Relaxed structures from a DFT study of interstitial O near the interface of Al2O3 on cation-terminated In0.5Ga0.5As(001)

They can include metastable forms and reference structures, such as a clean host or a free molecule. Learned potentials proposed many of the starting structures, and made any amorphous part.

A periodic cell (Al58As48Ga28H2In28O99, charge -2), relaxed in r2SCAN:
263
Lattice="11.849 0 0 0 11.7451 0 0.4268 0.5867 31.418" pbc="T T T"
O 10.23 7.638 0.035
Ga 9.082 3.152 0.152
O 7.668 10.353 0.196
In 11.754 6.204 0.335
In 5.37 6.491 0.278
Ga 2.77 9.149 0.291
In 0.225 11.62 0.352
In 6.214 0.025 0.53
Ga 8.986 8.963 0.495
As 7.625 1.835 1.713
As 4.052 4.71 1.664
As 7.377 7.488 1.707
As 4.217 10.617 1.737
As 1.567 1.629 1.779
As 10.21 4.646 1.761
As 1.61 7.565 1.792
As 10.272 10.55 1.902
In 5.866 3.353 3.012
In 5.878 9.071 3.135
Ga 8.915 0.328 3.237
In 11.824 3.174 3.17
Ga 8.742 6.05 3.164
Ga 2.979 0.313 3.281
Ga 2.992 6.176 3.275
In 11.863 9.041 3.253
As 4.376 1.826 4.642
As 10.179 7.553 4.636
As 7.488 10.56 4.633
As 10.254 1.766 4.744
As 7.45 4.63 4.708
As 1.573 4.666 4.676
As 4.315 7.676 4.739
As 1.615 10.543 4.726
In 5.926 0.301 6.109
Ga 2.965 3.231 6.119
In 11.81 6.134 6.118
In 5.916 6.175 6.148
Ga 8.864 9.076 6.079
In 11.858 0.271 6.162
Ga 8.86 3.209 6.163
Ga 2.962 9.114 6.196
As 7.516 1.736 7.648
As 1.618 1.759 7.627
As 4.322 4.69 7.622
As 10.235 4.677 7.639
As 1.575 7.614 7.618
As 7.528 7.637 7.628
As 10.231 10.534 7.601
As 4.341 10.591 7.642
Ga 2.978 0.302 9.093
Ga 8.901 0.264 9.079
In 5.933 3.24 9.09
In 11.857 3.217 9.089
Ga 2.957 6.156 9.063
Ga 8.899 6.17 9.08
In 5.929 9.105 9.092
In 11.83 9.085 9.078
As 1.585 10.569 10.546
As 10.273 1.729 10.575
As 4.345 1.769 10.576
As 1.593 4.721 10.561
As 7.546 4.713 10.57
As 4.341 7.595 10.558
As 10.272 7.602 10.589
As 7.547 10.55 10.578
In 5.994 0.333 12.025
Ga 8.934 3.249 12.01
Ga 2.97 3.259 11.991
Ga 2.941 9.066 11.963
Ga 8.898 9.062 12.03
In 11.871 0.274 12.071
In 5.973 6.178 12.067
In 11.881 6.167 12.09
As 4.341 10.53 13.359
As 1.601 1.842 13.482
As 7.584 1.833 13.504
As 4.351 4.687 13.493
As 10.256 10.502 13.51
As 10.305 4.664 13.563
As 7.593 7.608 13.586
As 1.614 7.671 13.565
Ga 3.026 0.303 14.748
Ga 8.955 0.321 14.904
Ga 3.008 6.155 14.949
In 5.938 9.169 14.9
In 5.922 3.231 15.002
In 11.901 3.25 15.11
Ga 8.962 6.092 15.077
In 11.758 9.021 15.082
As 1.567 10.735 16.217
As 4.473 1.495 16.326
As 7.438 10.772 16.322
As 4.46 7.598 16.398
As 10.347 1.613 16.505
As 7.585 4.577 16.542
As 1.741 4.736 16.511
As 10.339 7.453 16.706
Ga 2.852 9.082 17.421
Ga 8.73 9.131 17.54
Ga 3.085 2.951 17.642
In 6.378 6.492 17.831
In 0.424 0.539 18.034
Ga 8.853 2.862 17.994
O 1.492 8.012 18.163
In 6.084 0.415 18.267
In 0.459 6.2 18.345
O 7.359 8.192 18.45
O 1.65 2.16 18.608
O 7.852 1.518 18.91
O 4.371 3.38 18.95
H 9.624 3.76 19
O 2.785 10.032 19.094
O 8.746 10.183 19.16
O 3.5 6.114 19.532
O 4.336 0.728 19.558
Al 1.327 8.958 19.625
O 5.726 10.27 19.695
O 0.834 4.686 19.808
Al 4.649 4.875 19.813
O 6.159 5.846 19.839
Al 7.227 9.332 19.823
O 11.473 9.345 19.863
O 11.679 11.764 19.942
Al 1.22 3.003 20.102
Al 4.037 10.812 20.121
Al 10.197 10.669 20.152
O 11.88 7.026 20.522
Al 4.419 2.266 20.565
Al 8.043 1.49 20.734
O 11.501 2.522 20.756
O 6.313 2.222 20.888
Al 3.203 6.868 21.035
O 2.306 8.34 20.967
O 9.602 0.535 21.084
O 2.688 2.98 21.103
Al 0.559 5.572 21.311
O 7.247 8.263 21.272
O 4.845 4.065 21.397
Al 6.282 6.747 21.406
Al 11.024 8.384 21.395
O 8.595 3.118 21.47
O 9.601 9.624 21.493
Al 11.456 0.878 21.595
O 3.202 10.645 21.756
Al 10.333 3.309 21.876
Al 6.769 3.728 21.899
O 7.385 11.932 21.916
O 2.252 5.686 21.992
O 4.649 7.005 22.042
O 4.367 1.177 22.115
O 10.938 4.936 22.069
O 1.28 0.971 22.304
O 7.053 5.48 22.385
Al 3.187 4.134 22.479
O 9.921 7.425 22.497
Al 2.165 9.295 22.462
Al 6.034 1.118 22.59
Al 8.538 8.608 22.604
O 0.354 9.123 22.55
Al 2.892 12.136 22.744
Al 9.024 11.499 22.811
O 10.892 11.497 22.993
O 11.07 2.375 23.205
O 6.568 2.731 23.342
Al 10.453 6.03 23.433
O 1.732 3.764 23.618
O 2.928 8.18 23.644
Al 1.093 2.092 23.742
O 4.311 4.853 23.722
O 8.589 10.016 23.775
O 8.876 1.207 23.921
Al 3.896 6.665 23.882
Al 11.818 10.315 23.859
Al 7.536 6.013 24.039
O 7.692 7.736 23.96
O 1.82 10.453 24.008
O 2.85 1.408 24.201
O 11.979 6.219 24.151
O 9.138 5.222 24.267
O 6.183 0.519 24.369
Al 7.381 1.824 24.592
Al 1.306 5.132 24.739
Al 10.382 1.685 24.856
O 5.224 6.984 24.965
Al 2.404 9.119 25.042
O 12.143 1.342 25.146
O 6.949 4.888 25.248
Al 5.187 4.787 25.285
O 2.772 5.957 25.286
Al 8.269 9.012 25.267
O 11.132 9.832 25.378
O 6.397 9.615 25.622
Al 3.68 1.674 25.715
O 10.367 3.365 25.747
Al 8.688 4.164 25.723
O 9.581 7.712 25.786
Al 5.972 11.301 25.826
O 7.918 2.561 26.048
O 4.795 3.077 25.951
O 9.851 0.567 26.237
Al 5.413 8.248 26.198
O 1.372 8.325 26.175
O 3.705 9.319 26.182
O 1.148 4.398 26.349
Al 11.409 8.304 26.343
O 4.311 11.832 26.3
Al 0.757 1.105 26.819
O 2.332 1.896 26.809
O 8.706 9.818 26.858
Al 2.807 5.153 26.988
O 4.734 5.376 26.976
Al 10.423 10.69 27.045
Al 11.514 3.741 27.078
O 11.354 6.582 27.055
O 6.932 7.491 27.137
O 6.877 12.158 27.125
Al 9.597 6.615 27.175
Al 8.535 1.218 27.299
O 8.922 5.006 27.291
O 12.191 11.3 27.427
Al 2.706 8.161 27.501
Al 3.473 10.798 27.626
Al 4.993 3.593 27.767
O 11.64 2.161 27.882
O 4.578 7.912 27.869
O 11.058 9.145 27.927
O 2.222 6.503 27.994
Al 5.907 6.281 28.109
Al 8.054 8.654 28.067
O 3.257 3.869 28.165
O 6.473 4.455 28.404
Al 0.536 6.214 28.412
O 2.319 9.61 28.397
O 4.773 1.93 28.503
O 8.969 2.521 28.49
Al 2.892 2.093 28.571
O 4.927 10.614 28.58
O 9.332 11.866 28.627
O 2.609 12.046 28.618
Al 5.765 12.203 28.555
Al 8.216 4.108 28.75
O 11.785 4.577 28.671
O 9.197 7.442 28.669
Al 1.221 10.98 29.081
Al 10.513 1.46 29.186
O 7.077 9.559 29.178
Al 5.391 8.908 29.281
Al 10.554 8.381 29.564
O 6.061 7.082 29.665
O 11.999 7.26 29.692
Al 8.191 10.928 29.808
O 11.745 12.023 29.86
O 6.886 12.275 29.856
O 1.859 2.519 29.979
O 9.492 9.731 29.99
Al 0.47 3.605 30.054
O 8.574 4.625 30.341
O 10.846 2.709 30.583
H 4.236 3.58 30.732
O 4.574 8.821 30.866
O 1.808 10.621 30.87
O 1.309 4.788 31.092
Ga 2.833 3.678 31.381

A periodic cell (Al58As48Ga28H2In28O99), relaxed in r2SCAN:
263
Lattice="11.849 0 0 0 11.7451 0 0.4268 0.5867 31.418" pbc="T T T"
O 7.75 10.394 0.095
Ga 9.056 3.103 0.158
In 5.348 6.314 0.221
Ga 8.502 8.713 0.273
In 6.189 0.021 0.441
In 11.576 6.42 0.383
Ga 3.067 8.983 0.747
As 4.017 4.522 1.599
As 7.636 1.756 1.709
As 10.131 4.7 1.741
As 7.222 7.352 1.788
As 1.542 7.516 1.913
As 4.35 10.65 1.948
As 10.796 11.129 1.877
As 0.86 0.989 2.109
In 5.837 3.167 3.055
In 11.693 3.226 3.214
Ga 8.707 6.004 3.245
Ga 9.02 0.355 3.297
Ga 2.899 6.013 3.276
In 5.927 9.058 3.308
In 11.797 9.135 3.27
Ga 2.812 0.116 3.444
As 4.263 1.725 4.647
As 10.146 7.565 4.612
As 1.546 4.559 4.711
As 7.371 4.569 4.718
As 4.285 7.546 4.71
As 7.591 10.553 4.666
As 10.217 1.812 4.855
As 1.565 10.382 4.917
In 5.91 0.243 6.107
In 11.782 6.118 6.103
In 11.831 0.257 6.234
Ga 2.952 3.155 6.19
Ga 8.792 3.21 6.248
In 5.883 6.12 6.2
Ga 8.875 9.045 6.152
Ga 2.975 8.951 6.277
As 10.216 4.676 7.647
As 7.512 7.597 7.641
As 4.348 10.51 7.638
As 1.606 1.715 7.68
As 7.467 1.689 7.67
As 4.301 4.631 7.657
As 1.55 7.515 7.665
As 10.227 10.498 7.651
Ga 2.986 0.235 9.11
Ga 8.876 0.228 9.112
In 5.914 3.194 9.141
In 11.833 3.2 9.113
Ga 2.94 6.082 9.117
Ga 8.892 6.152 9.111
In 11.836 9.044 9.118
In 5.931 9.065 9.133
As 4.334 1.71 10.594
As 10.258 1.699 10.576
As 1.575 4.671 10.596
As 7.543 4.683 10.576
As 4.334 7.548 10.567
As 10.268 7.569 10.609
As 1.595 10.526 10.561
As 7.538 10.516 10.602
Ga 2.964 3.209 12.011
Ga 8.93 3.222 12.023
Ga 2.949 9.026 11.982
In 11.872 0.248 12.072
In 5.994 0.3 12.059
In 5.976 6.147 12.085
In 11.876 6.138 12.12
Ga 8.902 9.035 12.05
As 4.343 10.495 13.373
As 1.596 1.807 13.49
As 7.587 1.81 13.512
As 4.356 4.646 13.489
As 10.262 10.482 13.509
As 10.305 4.627 13.571
As 1.619 7.643 13.571
As 7.597 7.583 13.589
Ga 3.032 0.279 14.753
Ga 8.969 0.305 14.909
Ga 3.022 6.124 14.942
In 5.956 9.152 14.912
In 5.928 3.207 15.015
In 11.905 3.22 15.123
Ga 8.966 6.064 15.075
In 11.768 9.006 15.08
As 1.57 10.72 16.211
As 4.48 1.469 16.33
As 7.449 10.77 16.321
As 4.477 7.567 16.385
As 10.36 1.585 16.519
As 7.597 4.556 16.541
As 1.759 4.709 16.497
As 10.344 7.44 16.685
Ga 2.883 9.073 17.386
Ga 8.755 9.133 17.526
Ga 3.099 2.93 17.644
In 6.403 6.481 17.816
In 0.446 0.516 18.05
Ga 8.875 2.854 17.998
O 1.512 8.011 18.123
In 6.104 0.421 18.278
In 0.466 6.205 18.283
O 7.374 8.192 18.42
O 1.665 2.142 18.611
O 7.873 1.518 18.923
O 4.379 3.363 18.953
H 9.648 3.759 18.995
O 2.809 10.046 19.056
O 8.769 10.184 19.151
O 3.494 6.084 19.522
O 4.356 0.736 19.572
Al 1.352 8.983 19.565
O 5.741 10.276 19.672
O 0.825 4.674 19.752
Al 4.659 4.863 19.801
O 6.162 5.843 19.82
Al 7.238 9.335 19.787
O 11.498 9.359 19.816
O 11.712 11.782 19.979
Al 1.225 3.001 20.088
Al 10.222 10.688 20.143
Al 4.052 10.818 20.102
O 11.846 7.007 20.463
Al 4.421 2.266 20.581
Al 8.068 1.498 20.744
O 11.514 2.552 20.782
O 6.327 2.219 20.899
O 2.317 8.337 20.904
Al 3.21 6.865 21.009
O 9.625 0.534 21.104
O 2.676 2.995 21.111
Al 0.573 5.571 21.23
O 7.268 8.256 21.228
Al 11.039 8.379 21.33
O 4.843 4.061 21.395
Al 6.296 6.744 21.381
O 8.624 3.134 21.482
O 9.641 9.619 21.474
Al 11.471 0.91 21.631
O 3.227 10.652 21.738
Al 10.359 3.344 21.912
Al 6.777 3.714 21.903
O 7.4 11.932 21.911
O 2.226 5.708 21.981
O 4.66 7.001 22.018
O 4.363 1.193 22.146
O 11.068 4.953 22.196
O 1.308 0.985 22.355
O 7.047 5.462 22.359
Al 2.201 9.29 22.394
Al 3.186 4.152 22.465
O 9.949 7.424 22.471
Al 8.55 8.599 22.549
O 0.389 9.097 22.488
Al 6.041 1.108 22.589
Al 9.027 11.492 22.809
Al 2.912 12.114 22.802
O 10.907 11.502 23.031
O 11.078 2.361 23.208
O 6.583 2.718 23.35
Al 10.423 6.064 23.464
O 1.711 3.81 23.631
O 2.919 8.156 23.574
O 4.285 4.86 23.722
O 8.582 9.985 23.744
Al 1.137 2.119 23.764
Al 3.927 6.678 23.844
Al 11.866 10.282 23.773
O 8.89 1.193 23.931
O 7.666 7.694 23.871
Al 7.525 5.971 24.009
O 1.856 10.452 23.956
O 9.133 5.136 24.199
O 2.891 1.368 24.303
O 6.214 0.48 24.357
O 11.89 6.413 24.397
Al 7.387 1.799 24.594
Al 1.299 5.165 24.75
Al 10.399 1.675 24.848
O 5.27 6.906 24.944
Al 2.46 9.116 24.988
O 12.171 1.458 25.178
O 6.962 4.861 25.245
Al 8.202 8.925 25.187
O 11.127 9.59 25.203
Al 5.19 4.841 25.282
O 2.749 6.007 25.275
O 9.603 7.528 25.543
O 6.426 9.563 25.583
Al 8.68 4.123 25.701
Al 11.526 7.819 25.658
Al 3.781 1.604 25.822
O 10.368 3.336 25.773
Al 6.06 11.264 25.83
O 4.791 3.125 25.976
O 7.923 2.521 26.062
O 1.359 8.383 26.116
O 3.771 9.077 26.073
Al 5.399 8.22 26.191
O 9.848 12.225 26.222
O 1.131 4.421 26.348
O 4.601 11.945 26.547
Al 10.424 10.509 26.693
Al 0.825 1.121 26.798
O 8.798 9.638 26.765
O 2.429 1.758 26.962
Al 2.8 5.268 26.985
O 4.737 5.443 26.999
O 11.355 6.645 27.029
O 12.186 11.251 27.036
Al 11.525 3.713 27.1
Al 9.59 6.611 27.055
O 6.931 7.474 27.116
O 8.94 4.998 27.245
O 6.98 12.06 27.169
Al 8.556 1.187 27.314
Al 2.732 8.317 27.465
Al 4.997 3.65 27.745
O 11.724 2.129 27.935
O 2.176 6.627 27.979
O 4.547 7.973 27.993
O 3.225 3.95 28.121
Al 5.954 6.302 28.122
Al 8.045 8.663 28.134
O 11.027 9.445 28.204
O 6.495 4.486 28.408
Al 0.496 6.312 28.413
Al 5.534 12.151 28.361
O 9.061 2.549 28.45
O 9.232 7.382 28.547
O 4.755 2.041 28.576
Al 2.923 2.249 28.65
O 2.037 9.616 28.581
Al 0.459 10.53 28.605
Al 8.252 4.116 28.708
O 11.803 4.627 28.667
O 6.834 9.733 28.816
O 9.254 11.917 28.752
O 4.644 10.664 29.042
Al 10.504 1.439 29.191
O 2.443 0.644 29.263
Al 5.349 8.923 29.332
Al 10.416 8.395 29.529
Al 3.018 10.777 29.475
O 6.232 7.139 29.664
O 11.828 7.286 29.723
Al 8.003 10.983 29.653
O 11.718 11.819 29.748
O 8.937 9.403 29.769
O 6.68 12.249 29.792
H 3.799 5.416 30.043
Al 0.42 3.777 30.141
O 2.044 2.954 30.195
O 8.616 4.599 30.319
O 10.925 2.68 30.589
Ga 2.877 4.613 30.988
O 4.665 8.688 31.009
In 1.318 0.776 31.082
O 2.405 10.62 31.115
O 1.094 5.071 31.165
O 10.612 8.623 31.401

A periodic cell (Al58As48Ga28H2In28O99, charge -2), relaxed in r2SCAN:
263
Lattice="11.849 0 0 0 11.7451 0 0.4268 0.5867 31.418" pbc="T T T"
O 7.626 10.474 0.048
Ga 9.083 3.125 0.127
Ga 2.488 3.337 0.215
In 6.147 0.154 0.345
In 11.698 6.334 0.323
In 5.495 6.534 0.322
Ga 8.906 9.121 0.414
Ga 3.063 9.207 0.665
As 7.598 1.861 1.671
As 10.212 4.707 1.722
As 4.101 4.809 1.698
As 7.459 7.58 1.744
As 10.385 10.757 1.663
As 1.596 1.683 1.813
As 1.59 7.638 1.819
As 4.419 10.752 1.942
In 5.888 3.374 3.027
Ga 9.003 0.378 3.135
In 11.845 3.25 3.158
Ga 8.803 6.119 3.185
In 11.811 9.214 3.158
Ga 2.989 0.404 3.349
Ga 2.973 6.245 3.304
In 6.022 9.142 3.252
As 10.235 7.655 4.615
As 10.263 1.839 4.711
As 4.41 1.896 4.69
As 1.595 4.718 4.693
As 7.473 4.695 4.694
As 4.348 7.734 4.736
As 1.614 10.594 4.718
As 7.622 10.656 4.664
In 11.872 0.348 6.143
In 5.989 0.357 6.114
In 11.843 6.221 6.11
Ga 8.931 9.141 6.108
Ga 2.998 3.3 6.151
Ga 8.884 3.269 6.153
In 5.94 6.228 6.154
Ga 2.979 9.171 6.186
As 1.64 1.814 7.627
As 10.265 4.746 7.619
As 4.357 4.751 7.643
As 1.612 7.672 7.626
As 7.563 7.693 7.623
As 4.375 10.644 7.623
As 10.286 10.601 7.621
As 7.557 1.799 7.659
Ga 8.935 0.319 9.089
Ga 3.009 0.35 9.084
In 5.965 3.288 9.104
In 11.877 3.278 9.081
Ga 2.987 6.212 9.077
Ga 8.927 6.221 9.078
In 11.872 9.14 9.093
In 5.955 9.156 9.087
As 4.373 1.81 10.575
As 10.307 1.784 10.577
As 1.62 4.766 10.561
As 7.581 4.762 10.574
As 4.375 7.646 10.563
As 10.303 7.648 10.587
As 1.629 10.618 10.554
As 7.574 10.597 10.575
In 6.018 0.369 12.03
Ga 2.994 3.297 11.991
Ga 8.961 3.291 12.016
Ga 2.974 9.108 11.972
Ga 8.924 9.104 12.028
In 11.901 0.319 12.071
In 6.001 6.22 12.071
In 11.903 6.205 12.093
As 4.372 10.565 13.37
As 1.631 1.879 13.486
As 7.61 1.869 13.506
As 4.38 4.719 13.491
As 10.284 10.543 13.506
As 10.334 4.697 13.568
As 7.623 7.647 13.587
As 1.642 7.703 13.565
Ga 3.051 0.336 14.755
Ga 8.979 0.354 14.909
Ga 3.031 6.178 14.948
In 5.967 9.2 14.909
In 5.944 3.259 15.007
In 11.923 3.274 15.118
Ga 8.986 6.123 15.078
In 11.779 9.05 15.076
As 1.587 10.76 16.215
As 4.5 1.519 16.333
As 7.466 10.804 16.329
As 4.487 7.615 16.394
As 10.377 1.633 16.515
As 7.615 4.597 16.543
As 1.77 4.752 16.513
As 10.366 7.48 16.696
Ga 2.877 9.101 17.403
Ga 8.757 9.152 17.534
Ga 3.092 2.951 17.653
In 6.395 6.496 17.833
Ga 8.884 2.879 18.008
In 0.434 0.53 18.059
O 1.513 8.036 18.145
In 6.111 0.437 18.285
In 0.485 6.216 18.333
O 7.376 8.207 18.424
O 1.664 2.148 18.618
O 7.898 1.523 18.917
O 4.371 3.373 18.963
H 9.643 3.787 19.013
O 2.809 10.056 19.081
O 8.771 10.188 19.163
O 4.351 0.734 19.554
O 3.461 6.075 19.556
Al 1.359 9.003 19.595
O 5.741 10.276 19.687
O 0.82 4.648 19.775
Al 4.641 4.864 19.83
O 6.136 5.852 19.829
Al 7.24 9.335 19.807
O 11.494 9.333 19.844
O 11.72 11.759 19.983
Al 1.219 2.976 20.115
Al 4.058 10.821 20.124
Al 10.226 10.666 20.166
O 11.822 6.964 20.477
Al 4.428 2.263 20.578
Al 8.084 1.477 20.743
O 11.509 2.524 20.804
O 6.338 2.202 20.878
O 2.303 8.324 20.929
O 9.634 0.504 21.108
O 2.676 2.964 21.13
Al 3.188 6.847 21.055
O 7.249 8.236 21.232
Al 0.554 5.534 21.26
O 4.839 4.034 21.407
Al 6.279 6.726 21.41
Al 11.022 8.343 21.35
O 8.63 3.1 21.496
O 9.617 9.582 21.48
Al 11.465 0.881 21.669
O 3.217 10.627 21.758
Al 6.773 3.678 21.913
O 7.402 11.89 21.873
Al 10.357 3.299 21.959
O 2.206 5.675 22.01
O 4.645 6.967 22.048
O 4.38 1.151 22.104
O 11.051 4.914 22.221
O 1.298 0.948 22.367
O 7.038 5.425 22.357
Al 2.18 9.267 22.437
Al 3.161 4.112 22.509
O 9.923 7.382 22.48
O 0.369 9.05 22.503
Al 6.051 1.06 22.571
Al 8.526 8.559 22.565
Al 9.017 11.44 22.817
Al 2.919 12.119 22.771
O 10.894 11.434 23.029
O 11.082 2.29 23.231
O 6.578 2.662 23.342
Al 10.389 6.025 23.488
O 2.896 8.11 23.598
O 1.677 3.766 23.651
Al 1.127 2.053 23.829
O 4.272 4.813 23.752
O 8.536 9.939 23.751
Al 11.831 10.217 23.812
O 8.889 1.153 23.905
Al 3.888 6.625 23.898
O 7.62 7.644 23.861
Al 7.507 5.918 24.02
O 1.814 10.384 23.993
O 2.906 1.369 24.249
O 9.104 5.068 24.19
O 6.219 12.154 24.306
O 11.854 6.372 24.411
Al 7.386 1.731 24.584
Al 1.262 5.125 24.773
Al 10.395 1.587 24.897
O 5.228 6.852 24.998
Al 2.411 9.049 25.026
O 12.167 1.351 25.23
Al 8.148 8.866 25.209
O 11.042 9.488 25.188
Al 5.164 4.821 25.348
O 6.934 4.824 25.253
O 2.719 5.953 25.295
O 9.523 7.446 25.561
O 6.363 9.504 25.581
Al 8.654 4.066 25.715
Al 11.465 7.756 25.696
Al 3.756 1.632 25.79
O 10.338 3.274 25.772
Al 5.989 11.213 25.783
O 7.885 2.47 26.048
O 4.776 3.12 26.028
O 1.302 8.311 26.135
O 3.714 9.012 26.116
Al 5.348 8.169 26.247
O 9.749 12.142 26.193
O 1.082 4.402 26.364
O 4.521 11.918 26.441
Al 10.361 10.438 26.717
O 2.358 1.965 26.783
O 8.739 9.567 26.785
Al 0.914 0.957 26.899
Al 2.749 5.187 27.034
O 11.283 6.566 27.041
O 12.061 11.131 26.963
Al 11.524 3.578 27.093
O 4.667 5.398 27.064
Al 9.52 6.558 27.098
O 6.9 12.016 27.11
O 6.87 7.431 27.168
Al 8.489 1.124 27.308
O 8.858 4.949 27.256
Al 2.661 8.235 27.513
Al 4.885 3.592 27.843
O 11.642 1.992 27.887
O 2.119 6.553 27.991
O 4.491 7.925 28.034
O 3.134 3.913 28.247
Al 5.885 6.267 28.192
Al 8.013 8.63 28.198
O 11.01 9.372 28.223
Al 5.474 12.109 28.311
O 8.984 2.495 28.448
Al 0.446 6.173 28.398
O 4.577 1.913 28.546
O 6.412 4.421 28.467
O 2.059 12.093 28.512
Al 2.739 2.126 28.572
O 9.177 7.347 28.587
Al 0.435 10.525 28.587
Al 8.188 4.062 28.722
O 11.792 4.486 28.663
O 1.963 9.463 28.663
O 9.18 11.861 28.712
O 6.795 9.706 28.843
O 4.557 10.655 28.953
Al 10.444 1.374 29.174
Al 5.286 8.93 29.338
Al 2.903 10.819 29.3
Al 10.394 8.344 29.57
O 6.156 7.134 29.712
O 11.747 7.102 29.713
Al 7.946 10.941 29.666
O 6.621 12.262 29.705
O 11.589 11.739 29.775
O 8.953 9.416 29.851
O 1.74 2.391 30.058
Al 0.476 3.614 30.113
O 8.597 4.596 30.302
O 10.861 2.628 30.595
H 4.116 3.607 30.708
O 4.684 8.82 31.033
O 2.475 10.943 31.006
O 1.315 4.812 31.132
In 0.898 0.68 31.387
O 10.759 8.587 31.358
